DFT results

According to DFT (r2SCAN), the Ta$_{2}$NiBe$_{3}$(02$\bar{2}$1) surface [R$\bar{3}$m, rhombohedral] has a surface energy per unit area of 2.7 J/m².

According to DFT (r2SCAN), the Mg$_{4}$SiAs(130) surface [Cmmm, orthorhombic] (remark: perhaps lowered by a distortion) has a surface energy per unit area of 0.4 J/m².

According to DFT-PBEsol, the HfCuSi(101) surface [Pnma, orthorhombic] has a surface energy per unit area of 2.2 J/m².

According to DFT (r2SCAN), the (001) surface of RbPd2P2 [Cmcm] has a surface energy per unit area of 0.3 J/m².

According to DFT (r2SCAN), the (100) face of K₂ZnGeS₄ [C2/c, no. 15] has a surface energy per unit area of 0.1 J/m².

At the DFT (r2SCAN) level, the Lu$_{2}$Y$_{2}$C$_{3}$(310) surface [I2$_{1}$3, cubic] (remark: may be polar) shows a surface energy per unit area of 1.6 J/m².

According to r²SCAN+rVV10, the KBa$_{3}$AgHgBi$_{2}$(201) surface [Pmm2, orthorhombic] has a surface energy per unit area of 0.5 J/m².

At the DFT (r2SCAN) level, the platinum disulfide(210) surface [Fd$\bar{3}$m, cubic] shows a surface energy per unit area of 1.0 J/m².

According to DFT (r2SCAN), the D022-TiGa$_{3}$(110) surface [I4/mmm, tetragonal] has a surface energy per unit area of 1.4 J/m².

According to DFT (r2SCAN), the (11-1) surface of HfB2O5 [P21/c] has a surface energy per unit area of 1.1 J/m².

At the DFT (r2SCAN) level, the Al$_{3}$SiS$_{6}$(11$\bar{2}$1) surface [P$\bar{6}$, hexagonal] (remark: perhaps lowered by a distortion) shows a surface energy per unit area of 0.5 J/m².

According to DFT (r2SCAN), the LuZr$_{2}$NbO$_{8}$(31$\bar{2}$) surface [C2, monoclinic] has a surface energy per unit area of 1.3 J/m².

According to DFT-PBEsol, the (110) surface of Y2BC2 [I4/mmm] has a surface energy per unit area of 1.2 J/m².

At the DFT (r2SCAN) level, the beta-manganese sulfide(111) surface [F$\bar{4}$3m, cubic] (remark: may be polar) shows a surface energy per unit area of 1.1 J/m².

At the DFT (r2SCAN) level, the LiBaGaP$_{2}$(001) surface [I$\bar{4}$m2, tetragonal] (remark: may be polar) shows a surface energy per unit area of 1.6 J/m².

At the DFT (r2SCAN) level, the ScTc$_{2}$SiC(111) surface [Cmcm, orthorhombic] shows a surface energy per unit area of 2.1 J/m².